SrLaZn2Si2 (space group P-3m1), (11-20)-oriented surface, film thickness 10.5 Å / DFT-HSE06 / computed Eg 0.0 eV
Ta3Pd (space group Pm-3n), neutral tantalum vacancy (V_Ta), 32 atoms per supercell / OFR2 / density of electronic states g(E) within roughly 0.4 eV on either side of the Fermi level 0.855 states/eV per atom